DFT results

PBEsol run on Ti at the Cu(111)/TaN(0001) coincidence interface with N-terminated WC-type TaN, solute coverage 1 atom per 0.66 nm², 4:3 coincidence cell, 30° rotation, TaN strained -0.6% and -0.6% (remark: not checked against measurements; an idealized interface, with no sites tried inside the TaN; the two sides sheared, so it depends on the coverage) finished: lowest segregation energy, referenced to a substitutional site in bulk Cu (negative values favour segregation) = -3.01 eV
RPBE on rescaled rev-vdW-DF2 geometries run on layer of atomic O on the Ru(0001) surface, 5.2 O/nm² (remark: the same calculation in rev-vdW-DF2 missed its lab check on pure metals) finished: mean adsorption energy per O atom (O taken from gaseous H2O minus H2, negative if exothermic) = -0.03 eV
optB88-vdW//r2SCAN+rVV10 run on hydroxylated ZrO2(-111) in the monoclinic phase, with 4.5 bridging OH/nm², reaction HfI4 → HfI3* + I*, surface cell area 1.33 nm² (remark: not checked against measurements) finished: ΔEr for forming the adsorbed products from the non-interacting reactants = -2.93 eV
binary-encounter-Bethe (BEB) theory on Hartree-Fock orbitals with an ωB97M-V threshold run on gaseous Ir(iPr-amd), name: (N,N'-diisopropylacetamidinato)iridium (remark: not checked against measurements; Hartree-Fock's electronic state may differ from DFT's) finished: electron-impact total ionization cross section (TICS) at 8 eV = 0.899 Å², electron-impact total ionization cross section (TICS) at 10 eV = 2.28 Å², electron-impact total ionization cross section (TICS) at 12 eV = 3.86 Å², electron-impact total ionization cross section (TICS) at 15 eV = 6.93 Å², electron-impact total ionization cross section (TICS) at 20 eV = 13.6 Å², electron-impact total ionization cross section (TICS) at 30 eV = 23.4 Å²
PBEsol run on (111)-oriented SrTiO3/CaHfO3 perovskite superlattice, 3 and 1 cation planes in turn, stress-free, space group R3, pseudocubic axes a ≤ b ≤ c (remark: not checked against measurements; omits the quantum motion that keeps real SrTiO3 non-polar) finished: site-averaged Ti polar displacement δa = 0.066 Å, average Ti polar off-centering along b = 0.066 Å, polar displacement parallel to c averaged over titanium sites = 0.067 Å
harmonic transition-state theory on r2SCAN+rVV10//rev-vdW-DF2 run on reaction Co(CH3CH(CH2)NC(CH3)NCH(CH3)CH3)(iPr-amd)* → Co(iPr-amd)* + CH3CH(CH2)NC(CH3)NCH(CH3)CH3* on Co/Si-terminated CoSi(100), iPr-amd: N,N'-diisopropylacetamidinate (remark: the same calculation in rev-vdW-DF2 missed its lab check on barriers; the energy of spin polarization is rev-vdW-DF2's; the barrier may be far too high, as the path may not begin at the reactant's lowest pose; an earlier saddle may be higher; no saddle was found on the path; the slab's lower magnetic state isn't used) finished: log10 of the forward rate constant in s⁻¹ at 200 °C = 3.9, log10 of the forward rate constant in s⁻¹ at 300 °C = 5.7, log10 of the forward rate constant in s⁻¹ at 400 °C = 7.0, base-10 logarithm of the per-site reverse rate constant in s⁻¹ at 300 °C and unit coverages = -0.8
ωB97M-V/C-PCM//B3LYP-D4 with no outer waters run on reaction [MoO2(OH)2(H2O)] + C4H6O5 ⇌ [MoO2(C4H4O5)(H2O)2] + H2O in aqueous solution, ligand, in any protonation state: L-malate (remark: not checked against measurements, and ωB97M-V/SMD's mean absolute error on binding constants is 8.1 log units) finished: decimal logarithm of the equilibrium constant K at 25 °C = 1.3
scalar-relativistic MP2 run on isolated Ni⁰–Y⁰ atom pair, lowest electronic state found, classical scattering, repulsive part of the potential, vs. center-of-mass energy (remark: not checked against measurements; less sure, as one determinant describes the pair poorly; far from CCSD(T), as second order isn't enough) finished: σMT(E = 100 eV) = 3.64 Å², σMT(E = 300 eV) = 2.36 Å², σMT(E = 1000 eV) = 1.36 Å², σMT(E = 3000 eV) = 0.714 Å²
r2SCAN on r2SCAN+rVV10 geometries run on gaseous bis(acetylacetonato)nickel (Ni(acac)2), C atom (bonded to O and 2 C; one of 4 alike), molecule in isolation finished: atoms-in-molecules (AIM) charge on C in the ground state = 0.82 e, net Bader charge of the core-ionized carbon atom, core-hole charge included = -0.39 e
rev-vdW-DF2 run on CH2CH* dissociation to CH2C* + H* on Si-terminated RhSi(011), a MnP-type structure indexed with b < a < c (remark: not checked against measurements) finished: surface reaction energy ΔE, each adsorbate in its own cell = 0.53 eV
PBE0-D3(BJ)//ωB97X-D3(BJ) run on gas-phase dissociative electron attachment e⁻ + TaCl4(OPh) → TaCl4⁻ + OPh (remark: not checked against measurements; a ground state's spin is unsure) finished: Eth (thermochemical, 0 K) = 1.42 eV
r2SCAN-D4//ωB97X-D3(BJ) run on gas-phase dissociative electron attachment e⁻ + ZnEt2(AsH3) → ZnEt(AsH3) + C2H5⁻ (remark: not checked against measurements) finished: Eth (thermochemical, 0 K) = 3.00 eV